Relaxed structures from a DFT study of interstitial H near the interface of amorphous Al2O3 on β-Ga2O3(-201)

They can include metastable forms and reference structures, such as a clean host or a free molecule. Learned potentials proposed many of the starting structures, and made any amorphous part.

A periodic cell (Al48Ga60HO162, charge -1), relaxed in r2SCAN:
271
Lattice="10.5862 0 0 0.3246 10.5813 0 0 0 25.3893" pbc="T T T"
Al 0.462 9.931 0.034
Ga 5.97 8.678 0.13
Ga 3.677 6.657 0.226
Ga 7.827 0.142 0.424
Ga 9.875 2.255 0.351
Ga 1.688 4.236 0.448
O 3.378 4.855 0.829
O 5.448 6.938 0.793
O 7.604 9.074 1.04
O 0.981 2.671 1.089
O 0.397 5.515 1.077
O 4.762 9.951 1.109
O 9.591 0.468 1.182
O 3.878 1.909 1.243
O 6.2 4.019 1.167
O 8.386 6.133 1.167
O 6.649 1.433 1.27
O 2.607 7.693 1.289
O 10.488 8.491 1.314
O 1.848 10.428 1.317
O 8.804 3.388 1.408
Ga 6.454 5.882 2.033
Ga 4.338 3.761 2.096
Ga 2.075 1.601 2.235
Ga 8.69 8.023 2.191
Ga 3.21 9.275 2.177
Ga 1.038 7.188 2.256
Ga 5.064 0.792 2.43
Ga 7.266 2.897 2.492
Ga 9.377 4.948 2.487
Ga 10.841 10.112 2.634
O 4.935 5.31 3.138
O 2.759 3.211 3.165
O 7.118 7.361 3.16
O 3.312 0.386 3.302
O 5.499 2.527 3.338
O 9.891 6.718 3.263
O 7.66 4.641 3.361
O 2.075 6.027 3.425
O 4.29 8.183 3.414
O 1.487 8.835 3.413
O 0.626 1.078 3.486
O 9.256 9.447 3.454
O 6.457 10.251 3.506
O 8.329 1.76 3.593
O 10.523 3.924 3.563
Ga 3.781 6.497 3.971
Ga 5.985 8.534 4.026
Ga 1.657 4.358 4.079
Ga 7.793 0.099 4.164
Ga 10.009 2.263 4.158
Ga 9.744 6.898 5.142
Ga 3.18 0.534 5.165
Ga 5.365 2.661 5.203
Ga 7.548 4.783 5.216
Ga 1.369 8.97 5.26
O 4.888 0.965 5.704
O 7.069 3.089 5.736
O 9.26 5.215 5.713
O 0.848 7.285 5.727
O 3.064 9.436 5.737
O 4.209 3.859 5.936
O 1.485 4.502 5.934
O 6.395 5.98 5.941
O 3.657 6.617 5.87
O 8.594 8.076 5.939
O 5.853 8.72 5.899
O 7.678 0.27 5.995
O 2.043 1.734 5.952
O 9.861 2.401 5.996
O 10.776 10.186 5.971
Ga 0.491 1.149 7
Ga 8.098 2.039 7.015
Ga 2.663 3.266 6.982
Ga 10.279 4.159 6.99
Ga 4.841 5.397 6.956
Ga 1.888 6.251 6.965
Ga 7.044 7.507 6.968
Ga 4.085 8.367 6.952
Ga 9.223 9.605 7.001
Ga 6.244 10.495 6.976
O 9.305 0.791 8.004
O 6.53 1.463 7.985
O 0.906 2.918 7.987
O 8.715 3.592 7.993
O 3.094 5.038 7.988
O 0.335 5.683 7.99
O 5.267 7.141 7.978
O 2.512 7.799 7.957
O 7.447 9.245 7.986
O 4.699 9.908 7.968
O 1.546 0.06 8.188
O 3.711 2.194 8.187
O 5.889 4.328 8.196
O 8.086 6.438 8.197
O 10.275 8.524 8.198
Ga 3.228 0.517 8.778
Ga 5.388 2.655 8.785
Ga 7.571 4.78 8.802
Ga 9.771 6.863 8.812
Ga 1.369 8.978 8.798
Ga 9.188 0.925 9.88
Ga 0.758 3.071 9.859
Ga 2.96 5.171 9.866
Ga 5.156 7.281 9.853
Ga 7.326 9.396 9.86
O 0.326 1.354 10.342
O 2.466 3.486 10.392
O 4.66 5.605 10.416
O 6.851 7.711 10.412
O 9.038 9.803 10.368
O 5.803 0.022 10.544
O 10.187 4.315 10.548
O 3.093 0.654 10.625
O 8.014 2.141 10.597
O 5.25 2.774 10.628
O 7.474 4.941 10.65
O 1.81 6.376 10.648
O 3.975 8.465 10.603
O 1.228 9.125 10.65
O 9.657 7.026 10.666
Ga 6.457 1.545 11.628
Ga 3.522 2.422 11.647
Ga 8.658 3.686 11.638
Ga 4.62 10.01 11.617
Ga 1.293 0.324 11.672
Ga 5.667 4.567 11.712
Ga 0.24 5.79 11.67
Ga 7.883 6.647 11.702
Ga 2.427 7.907 11.667
Ga 10.051 8.804 11.709
O 9.867 2.602 12.609
O 6.845 3.373 12.643
O 4.087 3.984 12.635
O 10.616 10.388 12.633
O 7.486 0.342 12.677
O 4.72 1.175 12.708
O 2.012 1.819 12.655
O 6.306 6.11 12.687
O 8.518 8.161 12.68
O 2.848 9.63 12.675
O 1.295 4.723 12.841
O 9.118 5.424 12.772
O 0.677 7.576 12.79
O 5.65 8.924 12.822
O 3.446 6.873 12.945
Ga 9.078 1.068 13.378
Ga 0.852 3.032 13.384
Ga 7.343 9.339 13.413
Ga 2.959 5.177 13.457
Ga 5.143 7.291 13.472
H 8.081 2.2 13.894
Al 2.808 9.715 14.446
Al 4.647 1.186 14.516
Al 7.007 3.242 14.478
Al 9.171 5.514 14.604
Al 0.584 7.636 14.603
O 4.461 10.121 14.956
O 6.226 1.7 15.073
O 0.231 5.969 15.117
O 1.326 0.219 15.176
O 9.15 0.881 15.25
O 0.738 2.898 15.207
O 8.596 3.952 15.17
O 5.728 4.442 15.168
O 2.19 8.214 15.166
O 3.507 2.292 15.348
O 2.917 5.04 15.265
O 8.033 6.688 15.316
O 5.36 7.334 15.317
O 7.276 9.469 15.258
O 10.018 8.717 15.432
Al 6.465 5.985 15.851
Al 1.859 1.709 16.024
Al 7.339 0.64 16.111
Al 4.114 3.863 16.063
Al 9.661 2.728 16.216
Al 5.591 9.02 16.186
Al 10.557 10.322 16.166
Al 8.473 8.284 16.435
Al 1.39 5.142 16.452
Al 2.363 8.287 16.968
O 5.672 0.072 17.112
O 0.158 1.375 17.144
O 7.993 2.234 17.064
O 10.528 4.16 17.201
O 3.967 9.013 17.277
O 8.718 10.162 17.272
O 2.671 4.151 17.42
O 6.916 5.237 17.383
O 1.531 6.764 17.365
O 6.773 8.069 17.359
O 1.067 9.434 17.474
O 2.639 1.015 17.559
O 5.109 3.488 17.659
O 9.324 7.168 17.715
Al 4.115 0.11 17.929
Al 6.983 3.385 18.061
Al 1.111 0.411 18.292
Al 8.191 5.936 18.345
Al 3.826 4.096 18.71
Al 0.334 7.407 18.691
Al 7.788 0.512 18.813
Al 10.226 4.101 18.918
O 8.471 4.251 18.968
Al 6.633 8.262 19.117
O 6.631 1.904 19.171
O 10.723 5.734 19.57
O 2.111 7.894 19.649
O 4.371 0.427 19.686
O 4.183 5.54 19.666
O 7.481 6.789 19.725
O 4.931 8.323 19.731
O 7.538 9.62 19.739
O 9.132 0.674 19.904
O 0.459 2.869 19.88
O 10.304 8.57 19.932
O 1.166 0.165 19.966
O 3.496 2.93 20.005
Al 3.616 7.155 20.116
Al 5.224 2.05 20.282
Al 1.946 3.057 20.823
Al 4.413 9.695 20.807
Al 10.522 1.268 20.899
Al 1.233 9.093 20.855
Al 9.057 9.595 20.869
O 5.823 3.703 20.988
Al 5.036 5.281 21.344
Al 0.335 5.807 21.312
Al 7.992 6.482 21.393
O 1.673 4.646 21.682
O 9.245 5.226 21.846
O 4.091 6.843 21.809
O 2.914 9.418 21.783
O 8.646 8.018 21.933
O 10.602 10.231 21.93
O 5.402 1.462 21.988
O 1.581 1.816 21.965
O 0.904 7.31 22.017
O 6.414 6.226 22.084
O 5.539 9.303 22.104
O 9.495 2.2 22.248
O 8.145 10.532 22.339
Al 6.16 0.055 22.756
Al 5.613 3.123 22.772
O 4.297 4.399 22.781
Al 5.485 7.625 22.833
Al 8.893 3.727 22.904
Al 9.266 0.634 23.219
Al 2.655 4.749 23.18
O 7.197 3.696 23.507
Al 3.104 9.399 23.568
Al 1.741 1.71 23.686
Al 0.977 7.359 23.746
Al 8.625 8.284 23.679
O 6.917 7.951 24.003
O 3.057 0.52 24.114
O 2.066 3.397 24.164
O 2.192 6.12 24.228
O 4.266 8.143 24.199
O 9.863 7.032 24.251
O 1.526 8.941 24.273
O 0.24 1.019 24.367
O 5.275 2.408 24.42
O 9.758 4.136 24.417
O 9.416 9.717 24.413
O 6.201 10.488 24.514
O 8.259 1.663 24.686
Al 4.491 0.963 25.157
Al 6.822 2.876 25.161
Al 9.58 5.648 25.306

A periodic cell (Al48Ga60HO162, charge -1), relaxed in r2SCAN:
271
Lattice="10.5862 0 0 0.3246 10.5813 0 0 0 25.3893" pbc="T T T"
Al 0.468 9.938 0.029
Ga 5.975 8.682 0.123
Ga 3.682 6.662 0.22
Ga 9.881 2.26 0.346
Ga 7.833 0.147 0.419
Ga 1.693 4.241 0.444
O 3.383 4.859 0.825
O 5.453 6.943 0.786
O 7.61 9.079 1.034
O 0.987 2.676 1.086
O 0.402 5.521 1.074
O 4.768 9.956 1.104
O 9.597 0.472 1.178
O 3.884 1.915 1.24
O 6.207 4.022 1.162
O 8.391 6.136 1.163
O 6.655 1.436 1.267
O 2.613 7.697 1.286
O 10.493 8.495 1.31
O 1.853 10.433 1.315
O 8.812 3.39 1.409
Ga 6.459 5.885 2.027
Ga 4.343 3.764 2.092
Ga 2.08 1.606 2.232
Ga 8.695 8.027 2.186
Ga 3.217 9.279 2.172
Ga 1.043 7.191 2.253
Ga 5.071 0.795 2.425
Ga 7.273 2.9 2.488
Ga 9.383 4.951 2.484
Ga 10.846 10.116 2.631
O 4.941 5.313 3.131
O 2.765 3.215 3.165
O 7.123 7.364 3.154
O 3.318 0.39 3.299
O 5.505 2.531 3.335
O 9.895 6.721 3.259
O 7.666 4.643 3.359
O 2.079 6.029 3.422
O 4.295 8.187 3.411
O 1.491 8.837 3.41
O 0.632 1.082 3.486
O 9.261 9.451 3.451
O 6.463 10.254 3.503
O 8.334 1.763 3.592
O 10.529 3.928 3.562
Ga 3.787 6.5 3.964
Ga 5.991 8.536 4.022
Ga 1.663 4.362 4.08
Ga 7.798 0.102 4.161
Ga 10.013 2.268 4.156
Ga 9.746 6.899 5.138
Ga 3.186 0.537 5.161
Ga 5.371 2.662 5.2
Ga 7.555 4.783 5.214
Ga 1.373 8.967 5.257
O 4.893 0.967 5.703
O 7.075 3.09 5.736
O 9.267 5.215 5.712
O 0.85 7.283 5.724
O 3.066 9.44 5.736
O 4.215 3.858 5.935
O 1.488 4.501 5.938
O 6.401 5.981 5.934
O 3.662 6.616 5.861
O 8.595 8.075 5.937
O 5.858 8.72 5.894
O 7.682 0.271 5.993
O 2.053 1.734 5.961
O 9.868 2.405 5.996
O 10.781 10.184 5.971
Ga 4.848 5.399 6.949
Ga 4.092 8.364 6.941
Ga 0.493 1.149 6.995
Ga 8.101 2.043 7.015
Ga 2.673 3.268 6.987
Ga 10.282 4.162 6.994
Ga 1.888 6.247 6.964
Ga 7.048 7.503 6.969
Ga 9.225 9.603 6.999
Ga 6.252 10.495 6.974
O 2.514 7.798 7.939
O 9.309 0.794 7.998
O 6.536 1.462 7.987
O 0.911 2.917 7.997
O 8.72 3.596 7.997
O 3.099 5.038 7.987
O 0.338 5.68 8.004
O 5.27 7.138 7.967
O 7.452 9.243 7.988
O 4.706 9.908 7.96
O 1.537 0.068 8.199
O 3.725 2.197 8.194
O 5.896 4.333 8.194
O 8.091 6.426 8.194
O 10.277 8.519 8.191
Ga 3.232 0.515 8.76
Ga 5.403 2.662 8.79
Ga 7.572 4.776 8.821
Ga 9.767 6.865 8.817
Ga 1.375 8.971 8.784
Ga 5.154 7.283 9.844
Ga 9.168 0.939 9.867
Ga 0.773 3.065 9.866
Ga 2.969 5.171 9.866
Ga 7.341 9.378 9.869
O 0.287 1.374 10.395
O 2.484 3.481 10.391
O 4.664 5.61 10.42
O 6.863 7.681 10.378
O 9.056 9.807 10.354
O 3.95 8.47 10.544
O 5.841 0.018 10.577
O 3.091 0.644 10.604
O 8.014 2.188 10.555
O 5.297 2.811 10.638
O 10.2 4.275 10.618
O 1.8 6.359 10.644
O 1.23 9.102 10.629
O 7.462 4.926 10.676
O 9.639 7.021 10.676
Ga 1.344 0.291 11.611
Ga 6.479 1.556 11.63
Ga 2.437 7.893 11.642
Ga 4.621 9.996 11.607
Ga 3.514 2.436 11.673
Ga 8.652 3.683 11.651
Ga 5.695 4.545 11.697
Ga 0.234 5.798 11.693
Ga 10.026 8.775 11.703
Ga 7.857 6.694 11.754
O 7.665 0.474 12.629
O 1.953 1.829 12.617
O 4.115 3.996 12.641
O 10.731 10.296 12.637
O 4.677 1.233 12.65
O 6.93 3.311 12.737
O 6.313 6.056 12.715
O 8.438 8.27 12.668
O 5.643 8.809 12.681
O 2.861 9.615 12.65
O 9.716 2.622 12.827
O 1.286 4.7 12.843
O 9.105 5.444 12.786
O 0.65 7.543 12.785
O 3.429 6.857 12.934
Ga 9.253 0.931 13.347
Ga 0.821 3.026 13.398
Ga 7.231 9.509 13.434
Ga 2.954 5.164 13.454
Ga 5.136 7.258 13.462
H 5.923 0.052 13.971
Al 2.758 9.71 14.422
Al 4.792 1.089 14.492
Al 6.9 3.417 14.54
Al 9.154 5.472 14.611
Al 0.568 7.617 14.601
O 4.358 10.098 15.011
O 1.267 0.223 15.139
O 6.337 1.864 15.121
O 8.57 3.854 15.098
O 0.208 5.947 15.121
O 9.084 0.966 15.183
O 0.768 2.895 15.226
O 5.672 4.561 15.207
O 2.169 8.202 15.153
O 3.585 2.249 15.322
O 2.89 5.01 15.258
O 8.031 6.636 15.34
O 5.333 7.363 15.304
O 7.363 9.367 15.337
O 10.023 8.725 15.417
Al 6.436 6.081 15.949
Al 1.919 1.68 15.963
Al 7.334 0.643 16.108
Al 4.098 3.845 16.065
Al 9.671 2.704 16.238
Al 5.579 9.019 16.163
Al 10.505 10.334 16.18
Al 1.384 5.128 16.447
Al 8.477 8.254 16.397
O 5.663 0.091 17.047
Al 2.366 8.285 16.953
O 0.121 1.348 17.131
O 8.042 2.213 17.149
O 10.502 4.157 17.195
O 3.969 8.999 17.305
O 8.766 10.198 17.253
O 2.669 4.142 17.422
O 6.943 5.213 17.404
O 1.533 6.758 17.354
O 6.736 8 17.355
O 2.628 1.01 17.529
O 1.064 9.424 17.465
O 5.113 3.486 17.661
O 9.326 7.173 17.709
Al 4.11 0.11 17.9
Al 6.994 3.386 18.092
Al 1.105 0.407 18.271
Al 8.212 5.935 18.366
Al 3.832 4.098 18.708
Al 0.343 7.42 18.679
Al 7.832 0.564 18.788
Al 10.23 4.102 18.923
O 8.48 4.255 19.008
Al 6.642 8.264 19.113
O 6.629 1.906 19.182
O 10.727 5.74 19.561
O 2.115 7.892 19.647
O 4.375 0.426 19.659
O 4.189 5.544 19.662
O 7.495 6.799 19.731
O 4.945 8.321 19.738
O 7.559 9.638 19.69
O 9.15 0.689 19.908
O 0.474 2.872 19.872
O 10.311 8.579 19.924
O 1.177 0.169 19.95
O 3.502 2.931 20.002
Al 3.624 7.16 20.111
Al 5.219 2.05 20.277
Al 1.955 3.064 20.82
Al 1.241 9.099 20.846
Al 9.06 9.608 20.849
Al 4.42 9.702 20.794
Al 10.543 1.272 20.897
O 5.825 3.707 20.984
Al 5.042 5.286 21.341
Al 0.342 5.817 21.304
Al 7.999 6.49 21.398
O 1.679 4.654 21.677
O 9.255 5.236 21.849
O 4.093 6.845 21.806
O 2.922 9.426 21.775
O 8.649 8.032 21.926
O 10.613 10.238 21.924
O 5.395 1.464 21.982
O 1.591 1.819 21.959
O 0.909 7.317 22.013
O 6.418 6.23 22.083
O 5.546 9.311 22.095
O 9.509 2.208 22.245
O 8.149 10.545 22.325
Al 6.165 0.062 22.749
Al 5.617 3.126 22.765
O 4.301 4.402 22.778
Al 5.489 7.633 22.826
Al 8.901 3.734 22.9
Al 9.273 0.639 23.209
Al 2.66 4.757 23.175
O 7.202 3.699 23.499
Al 3.109 9.406 23.56
Al 1.747 1.716 23.682
Al 0.982 7.367 23.742
Al 8.63 8.291 23.672
O 6.923 7.958 23.997
O 3.062 0.526 24.111
O 2.069 3.404 24.158
O 2.197 6.127 24.224
O 9.867 7.04 24.247
O 4.272 8.151 24.193
O 1.532 8.948 24.269
O 0.246 1.024 24.363
O 5.281 2.413 24.415
O 9.761 4.142 24.417
O 9.42 9.725 24.406
O 6.207 10.494 24.508
O 8.265 1.67 24.683
Al 4.497 0.967 25.153
Al 6.828 2.881 25.154
Al 9.586 5.655 25.302

A periodic cell (Al48Ga60HO162, net moment 1 μB), relaxed in r2SCAN:
271
Lattice="10.5862 0 0 0.3246 10.5813 0 0 0 25.3893" pbc="T T T"
Al 0.462 9.934 0.028
Ga 5.972 8.678 0.126
Ga 3.681 6.655 0.217
Ga 9.88 2.252 0.345
Ga 7.83 0.141 0.418
Ga 1.692 4.233 0.444
O 3.38 4.853 0.826
O 5.45 6.937 0.788
O 7.606 9.074 1.04
O 0.986 2.669 1.089
O 0.4 5.513 1.074
O 4.767 9.948 1.106
O 9.594 0.466 1.18
O 3.883 1.908 1.24
O 6.208 4.016 1.163
O 8.39 6.13 1.163
O 6.654 1.429 1.268
O 2.613 7.688 1.285
O 10.491 8.488 1.31
O 1.851 10.425 1.314
O 8.814 3.382 1.408
Ga 6.46 5.878 2.021
Ga 4.344 3.756 2.087
Ga 2.081 1.596 2.23
Ga 1.043 7.181 2.244
Ga 8.694 8.019 2.183
Ga 3.217 9.271 2.166
Ga 5.073 0.786 2.419
Ga 7.274 2.892 2.483
Ga 9.386 4.941 2.477
Ga 10.846 10.107 2.628
O 4.943 5.303 3.132
O 2.768 3.204 3.166
O 7.126 7.353 3.157
O 3.32 0.379 3.297
O 5.508 2.52 3.335
O 9.899 6.71 3.259
O 7.671 4.632 3.358
O 2.076 6.025 3.427
O 4.292 8.182 3.417
O 1.493 8.826 3.407
O 0.634 1.07 3.489
O 9.264 9.439 3.455
O 6.459 10.249 3.51
O 8.331 1.758 3.598
O 10.526 3.923 3.568
Ga 3.788 6.49 3.955
Ga 5.992 8.528 4.013
Ga 10.015 2.258 4.147
Ga 1.664 4.352 4.07
Ga 7.8 0.094 4.154
Ga 9.757 6.88 5.129
Ga 3.196 0.519 5.153
Ga 5.38 2.646 5.192
Ga 7.563 4.766 5.206
Ga 1.384 8.952 5.247
O 4.897 0.956 5.716
O 7.078 3.079 5.749
O 9.269 5.204 5.725
O 0.853 7.275 5.739
O 3.07 9.43 5.749
O 4.226 3.84 5.938
O 1.496 4.485 5.934
O 6.412 5.961 5.941
O 3.669 6.603 5.863
O 8.611 8.054 5.943
O 5.867 8.706 5.895
O 7.691 0.256 5.994
O 2.065 1.714 5.962
O 9.875 2.386 5.994
O 10.794 10.165 5.977
Ga 4.856 5.381 6.94
Ga 4.103 8.347 6.935
Ga 0.505 1.131 6.983
Ga 8.112 2.022 7.007
Ga 2.682 3.25 6.973
Ga 10.295 4.14 6.982
Ga 1.903 6.231 6.954
Ga 7.058 7.487 6.955
Ga 9.237 9.585 6.985
Ga 6.261 10.477 6.967
O 9.321 0.773 8.002
O 6.553 1.438 8
O 0.92 2.897 7.99
O 8.738 3.567 8.009
O 3.11 5.021 7.981
O 0.355 5.655 8.005
O 5.283 7.123 7.97
O 2.533 7.775 7.956
O 7.465 9.224 7.984
O 4.722 9.884 7.973
O 1.544 0.058 8.209
O 3.728 2.186 8.201
O 5.899 4.318 8.203
O 8.092 6.421 8.207
O 10.276 8.518 8.215
Ga 3.243 0.498 8.747
Ga 5.411 2.642 8.775
Ga 7.585 4.758 8.792
Ga 9.783 6.844 8.792
Ga 1.387 8.956 8.772
Ga 0.78 3.046 9.848
Ga 2.976 5.158 9.848
Ga 5.173 7.261 9.836
Ga 7.354 9.36 9.847
Ga 9.198 0.909 9.859
O 0.309 1.357 10.404
O 2.486 3.47 10.386
O 4.673 5.59 10.415
O 6.866 7.681 10.414
O 9.043 9.805 10.41
O 3.115 0.635 10.605
O 8.037 2.114 10.621
O 5.293 2.776 10.64
O 10.208 4.243 10.621
O 4.003 8.444 10.606
O 1.254 9.092 10.63
O 6.188 10.57 10.586
O 7.475 4.894 10.657
O 1.826 6.341 10.659
O 9.665 6.991 10.657
Ga 1.349 0.277 11.629
Ga 6.485 1.518 11.629
Ga 3.523 2.378 11.6
Ga 4.648 9.98 11.622
Ga 8.668 3.655 11.661
Ga 5.727 4.539 11.656
Ga 0.252 5.766 11.68
Ga 7.892 6.637 11.71
Ga 2.454 7.879 11.657
Ga 10.083 8.738 11.666
O 1.998 1.811 12.631
O 4.093 3.994 12.601
O 10.702 10.289 12.629
O 4.727 1.138 12.667
O 6.935 3.306 12.718
O 6.321 6.061 12.689
O 8.526 8.179 12.664
O 2.875 9.613 12.663
O 7.518 0.448 12.829
O 9.719 2.577 12.828
O 1.288 4.674 12.843
O 9.114 5.415 12.77
O 0.687 7.532 12.778
O 5.686 8.901 12.822
O 3.465 6.852 12.94
Ga 9.213 0.904 13.355
Ga 0.826 2.992 13.398
Ga 7.361 9.356 13.418
Ga 2.931 5.183 13.461
Ga 5.167 7.264 13.467
H 4.773 3.155 13.732
Al 2.812 9.748 14.438
Al 4.672 1.288 14.495
Al 6.837 3.386 14.532
Al 9.128 5.484 14.602
Al 0.568 7.64 14.595
O 4.468 10.199 14.928
O 6.329 1.737 15.025
O 8.519 3.864 15.076
O 0.187 5.968 15.109
O 2.176 8.239 15.146
O 1.296 0.24 15.152
O 9.092 0.978 15.192
O 0.727 2.908 15.223
O 5.668 4.577 15.254
O 2.871 5.036 15.26
O 8.018 6.681 15.321
O 5.331 7.393 15.307
O 7.272 9.487 15.258
O 3.495 2.296 15.431
O 9.995 8.751 15.392
Al 1.836 1.704 16.042
Al 6.439 6.115 15.972
Al 7.319 0.659 16.123
Al 4.06 3.901 16.121
Al 9.63 2.726 16.211
Al 5.562 9.075 16.151
Al 10.507 10.347 16.172
Al 8.472 8.287 16.424
Al 1.354 5.158 16.45
Al 2.347 8.311 16.951
O 5.662 0.11 17.09
O 0.116 1.368 17.13
O 7.99 2.234 17.103
O 10.479 4.172 17.186
O 3.952 9.052 17.244
O 8.736 10.182 17.234
O 1.509 6.786 17.336
O 6.744 8.048 17.325
O 2.656 4.199 17.445
O 6.947 5.242 17.418
O 1.037 9.443 17.459
O 2.597 1.02 17.576
O 5.098 3.51 17.681
O 9.319 7.188 17.706
Al 4.097 0.14 17.924
Al 6.982 3.4 18.106
Al 1.07 0.411 18.302
Al 8.229 5.935 18.381
Al 3.817 4.115 18.737
Al 0.337 7.426 18.687
Al 7.797 0.545 18.811
Al 10.226 4.094 18.921
O 8.476 4.245 19.005
Al 6.629 8.266 19.103
O 6.625 1.912 19.185
O 10.711 5.74 19.554
O 2.104 7.896 19.631
O 4.369 0.44 19.676
O 4.185 5.56 19.671
O 7.488 6.806 19.726
O 4.925 8.338 19.71
O 7.548 9.629 19.696
O 9.149 0.682 19.887
O 0.471 2.862 19.862
O 10.3 8.576 19.928
O 1.167 0.157 19.971
O 3.49 2.937 20.013
Al 3.612 7.172 20.118
Al 5.214 2.06 20.288
Al 1.942 3.06 20.827
Al 4.413 9.707 20.8
Al 10.529 1.266 20.907
Al 1.229 9.091 20.861
Al 9.054 9.601 20.862
O 5.817 3.715 20.981
Al 5.035 5.295 21.347
Al 0.331 5.818 21.303
Al 7.99 6.494 21.399
O 1.666 4.653 21.675
O 9.246 5.237 21.841
O 4.092 6.86 21.806
O 2.916 9.418 21.776
O 8.644 8.032 21.93
O 10.597 10.234 21.928
O 5.392 1.471 21.988
O 1.574 1.816 21.963
O 0.906 7.321 22.006
O 6.413 6.235 22.083
O 5.545 9.311 22.09
O 9.497 2.206 22.24
O 8.141 10.55 22.318
Al 6.159 0.065 22.75
Al 5.61 3.132 22.77
O 4.294 4.409 22.778
Al 5.486 7.637 22.831
Al 8.895 3.733 22.897
Al 9.259 0.641 23.215
Al 2.65 4.753 23.176
O 7.198 3.701 23.498
Al 3.105 9.403 23.564
Al 1.74 1.712 23.685
Al 0.979 7.364 23.739
Al 8.626 8.285 23.679
O 6.919 7.956 24
O 3.058 0.524 24.109
O 2.064 3.399 24.157
O 2.193 6.125 24.221
O 9.866 7.035 24.244
O 4.269 8.151 24.196
O 1.526 8.946 24.267
O 0.238 1.021 24.363
O 5.276 2.416 24.417
O 9.759 4.138 24.412
O 9.411 9.723 24.407
O 6.203 10.493 24.508
O 8.26 1.666 24.681
Al 4.494 0.968 25.149
Al 6.826 2.879 25.152
Al 9.584 5.65 25.298
